{"compound": "amorphous Si3N4 with 4.3 NH2 and 4.3 NH per nm²", "system": "reaction N-H* + Ru(EtCp)2 → N-Ru(EtCp)* + EtCpH (Ru(EtCp)2 = bis(ethylcyclopentadienyl)ruthenium) at a full inhibitor layer of dichlorodimethylsilane (bound by SiMe2Cl2 + H* → SiC2H6Cl* + HCl; 2.6 per nm²), less one molecule per cell,, 1.16 nm² cell, gas at 10 Pa", "method": "transition-state theory on rev-vdW-DF2//r2SCAN+rVV10", "remark": "not checked against measurements; its edge-sharing tetrahedra may be unusually reactive; one patch of a glass that a learned potential made; the slab has a lower form; with estimated vibrations", "kB T² d ln k/dT for the reaction from the adsorbed state at 250 °C [eV]": 2.58, "log10 of the forward rate constant from the adsorbed state (s⁻¹) at 250 °C": -11.9, "log10 kr (reverse reaction, kr in s⁻¹) at 250 °C": 4.8, "EA (Arrhenius) for volatile product desorption at 250 °C [eV]": 0.92, "lg(k_des/s⁻¹) for gaseous product desorption, T = 250 °C": 9.5, "log10 of the probability of reaction per gas-surface collision at 250 °C": -23.3}
{"compound": "a-Al2O3 with an OH site density of 7.2 sites/nm²", "system": "reaction O-H* + MoCl5 → O-MoCl4* + HCl at a full inhibitor layer of butylsilane (bound by SiH3(nBu) + H* → SiC4H11* + H2; 2.7 per nm²), less one molecule per cell,, 1.11 nm² slab cell, gas phase at 10 Pa", "method": "transition-state theory on rev-vdW-DF2//r2SCAN+rVV10", "remark": "not checked against measurements; one patch of a glass that a learned potential made; the slab has a lower form; with estimated vibrations", "kB T² d ln k/dT for the reaction from the adsorbed state at 400 °C [eV]": 0.98, "log10 of the forward rate constant from the adsorbed state (s⁻¹) at 400 °C": 5.9, "log10 kr (reverse reaction, kr in s⁻¹) at 400 °C": 11.6, "log10 of the probability of reaction per gas-surface collision at 400 °C": -4.2}
{"compound": "dried amorphous SiO2, with strained, exposed Si and 1.4 free OH per nm²", "system": "reaction PCl3 → PCl2* + Cl* (opening one of the surface's Si-O bonds), 1.45 nm² cell, gas at 10 Pa", "method": "transition-state theory on r2SCAN+rVV10", "remark": "this method missed its lab check on sticking probabilities; one patch of a glass that a learned potential made; the slab has a lower form", "kB T² d ln k/dT for the reaction from the adsorbed state at 250 °C [eV]": 0.43, "log10 of the prefactor of the reaction from the adsorbed state in s⁻¹ at 250 °C": 11.4, "log10 of the forward rate constant from the adsorbed state (s⁻¹) at 250 °C": 7.3, "log10 kr (reverse reaction, kr in s⁻¹) at 250 °C": -1.7, "log10(forward TOF / s⁻¹) at 250 °C, without the back reaction": 0.2}
{"compound": "clean tungsten (110) surface", "system": "reaction HfCp(OMe)3 → C8H13HfO3* + H* (by C-H scission; HfCp(OMe)3 = (cyclopentadienyl)trimethoxohafnium) at a full inhibitor layer of acetic acid (bound by AcOH → C2H3O2* + ½ H2; 7.4 per nm²), 1.48 nm² slab cell, gas phase at 10 Pa", "method": "transition-state theory on r2SCAN+rVV10", "remark": "not checked against measurements; the inhibitors move aside, over an unknown barrier; with estimated vibrations", "kB T² d ln k/dT for the reaction from the adsorbed state at 250 °C [eV]": 2.61, "log10 of the prefactor of the reaction from the adsorbed state in s⁻¹ at 250 °C": 7.1, "log10 of the forward rate constant from the adsorbed state (s⁻¹) at 250 °C": -18.0, "log10 kr (reverse reaction, kr in s⁻¹) at 250 °C": 9.0, "log10 of the probability of reaction per gas-surface collision at 250 °C": -31.9}